First-principles data

gas-phase reaction Ta(NtBu)H(NMe2)2 → Ta(NtBu)(NMe2) + HNMe2
functional: transition-state theory on CCSD(T)//PBE0-D3(BJ)
remark: not checked against measurements; the saddle lies below the separated products
log10 of the high-pressure rate constant in s⁻¹ (200 °C): -16.7
log10 of the high-pressure rate constant in s⁻¹ (300 °C): -10.5
log10 of the high-pressure rate constant in s⁻¹ (400 °C): -6.2

amorphous HfO2 with 6.7 OH per nm², reaction MoOF4 → MoOF3* + F*, 1.19 nm² cell
functional: r²SCAN+rVV10
remark: one patch of a glass that a learned potential made; other bonds change too
length of the new Mo-O bond in the product: 1.81 Å
length of the new F-Hf bond in the product: 2.10 Å

WSi2 (I4/mmm), randomly placed W atoms on Si sites, 5.8 per 100 lattice sites, or 9% of the Si sites
functional: DFT-PBEsol
root-mean-square displacement of the atoms from their lattice sites: 0.13 Å
largest principal strain against the perfect crystal at equal volume (in any cell, uncertain by up to 2 points): 1.3 %

monoclinic (P21/c) ZrO2 with Y on 6.25% of the cation sites, Si on 3.12% of the cation sites and compensating vacancies on 1.56% of the O sites, stress-free, one quasi-random Zr29Y2SiO63 cell
functional: DFT-HSE06
remark: not checked against measurements
mean optical permittivity: 4.37

clean (0001) surface of cobalt, reaction [C2H3O2]* + Hf(NMe2)4 → NMe2* + [C2H3O2]Hf(NMe2)3* (Hf(NMe2)4 = tetrakis(dimethylamido)hafnium) at a full inhibitor layer of acetic acid (bound by AcOH → C2H3O2* + ½ H2; 6.8 per nm²), less one molecule per cell,, 1.47 nm² surface unit cell
functional: r²SCAN+rVV10
remark: not checked against measurements; from a constrained structure, not a true saddle; the true top may be higher
transition-state energy (relative to the separated reactants): 1.15 eV
activation barrier (from the adsorbed state): 1.76 eV

a-SiO2 (4.1 Si-CH3/nm²), C atom (in a molecule with no bond to the surface; bonded to 2 H, N and C; one of 4 alike) of intact adsorbed SiH2(NEt2)2, areal coverage of 0.69 per square nanometer
functional: r²SCAN on r²SCAN+rVV10 geometries
remark: one small patch, and a learned potential made the glass
Bader charge of C (ground state): 0.43 e
Bader charge of C (with the core hole, counting its charge): -0.71 e
adsorbate's gain of Bader electrons with the core hole (which overstates the charge transfer): 0.05
range of the initial-state C 1s shifts over the like atoms (highest less lowest): 0.24 eV

β-Si3N4(0001) with 6.0 surface NH2 and 6.0 surface NH species per square nanometre, reaction N-MoCl4* + N2H4 → N-MoCl3(NHNH2)* + HCl (co-reactant's ligand exchange; following N-H* + MoCl5 → N-MoCl4* + HCl; the grafted Mo is bonded to one N of the surface; one surface proton has also moved), surface cell area 1.50 nm²
functional: r²SCAN+rVV10
remark: this method missed its lab check on barriers; a lower path may exist; the saddle may be that of another motion
activation barrier (from the adsorbed state): 1.20 eV
transition-state energy (relative to the separated reactants): 0.16 eV
reverse barrier (from an intermediate): 0.72 eV
overall barrier (largest rise from any state to a later one, desorption included): 1.59 eV

the gas-phase ion-pair formation e⁻ + MeCpH → C6H7⁺ (SMILES [CH2]C1=CC=CC1) + H⁻ + e⁻, parent molecule: 1-methylcyclopentadiene
functional: PBE0-D3(BJ)//ωB97X-D3(BJ)
remark: not checked against measurements
thermochemical threshold energy at 0 K: 9.69 eV

gaseous Ta(NEt2)3, name: tris(diethylamido)tantalum
functional: ωB97M-V without VV10//ωB97X-D3(BJ)
dipole moment: 0.24 D

homogeneous gas-phase protolytic reaction between SiF4 and CH3OH producing SiF3OCH3 and HF
functional: transition-state theory with Eckart tunneling on ωB97M-V//ωB97X-D3(BJ)
remark: this method missed its lab check on rates
log10 of the reaction probability per collision (100 °C, high-pressure limit): -14.9
log10 of the reaction probability per collision (200 °C, high-pressure limit): -12.7
log10 of the reaction probability per collision (300 °C, high-pressure limit): -11.3
log10 of the reaction probability per collision (400 °C, high-pressure limit): -10.2

C DB backed by three Si atoms near the interface of SiO2 with the polar faces of 4H-SiC, interface model 3, 1.0 Å deep in 4H-SiC, interface 2, C-face (000-1) 4H-SiC/SiO2
functional: DFT-HSE06
remark: one site in one model; one charge is only metastable; this method failed its lab check
vertical level above valence band of 4H-SiC (charge +1 to 0): 0.33 eV
relaxation energy after the vertical transition (charge +1 to 0): 0.46 eV
mass-weighted displacement ΔQ between the charge states (+1/0): 1.3 amu^½ Å

InGaZnO4 quenched into the amorphous state at 3 K ps⁻¹, O atom (bonded to 2 Ga and 1 Zn at 1.82 to 1.93 Å), sample 2, generated by quenching, no defect introduced
functional: DFT-r2SCAN
remark: such values missed their lab check; a learned potential made the glass
quadrupole coupling C_Q of ¹⁷O: 4.88 MHz
field-gradient asymmetry η: 0.24